DFT results

- ordered Sn0.5Ge0.5Si2N4 (#6), -3% (001) biaxial strain: PET-OMat-S (machine-learned potential) strain energy E_s 21.93 meV per atom, average in-plane stress (tensile positive) -10.24 GPa
- HfGeSi2O8 (#5): MACE-MPA-0+D3(BJ) (machine-learned potential) Hill shear modulus 19.43 GPa, Hill Young's modulus E_H 41.80 GPa, ν_H 0.075, polycrystalline longitudinal sound velocity 3.351 km/s, transverse wave speed c_T in a polycrystalline solid 2.271 km/s, Debye temperature from elastic constants 292.8 K
- InN (#216): GFN1-xTB (tight binding) Hill shear modulus 30.81 GPa, Hill Young's modulus E_H 81.62 GPa, c11 110.4 GPa, c12 61.00 GPa, c44 35.71 GPa
- LaAgHf2O6 (P4/mmm), at 8 GPa: DFT-PBEsol calculated band gap E_g 1.6 eV
- CdZn2 (#191): PET-OMAD-S (machine-learned potential) volume 17 Å³/atom
- Al2Ga2SbAs3 (Pm): vdW-DF-cx (remark: doubtful) harmonic mean of the directional hole effective masses 0.302 m_e
- CaMgFeH6 (#216), -1.5% (110) biaxial strain: GW (G0W0@PBE) calculated band gap E_g 2.6 eV
- ordered W0.5Mo0.5O3 (#25), (001) biaxial strain, ε_∥ = -4.5%, ε_⊥ = 0: DFT-PBEsol average nearest-neighbor distance ⟨d_NN⟩ 1.779 Å, shortest W–neighbor distance in the first coordination shell 1.745 Å, longest W bond length in the first coordination shell 1.844 Å
- InGa3Al2Sb6 (#156): SevenNet-0 (machine-learned potential) incompressibility 42 GPa
- BiSbTe3, two-dimensional (2D) nanosheet: rSCAN (remark: doubtful) conduction band minimum below the vacuum level 4.5 eV
- rhombohedral Al4C3: revPBE harmonic mean of the directional hole effective masses 0.741 m_e
- SrCaF4 (P4/mmm): GW (G0W0@PBE) calculated minimum direct energy gap 10.05 eV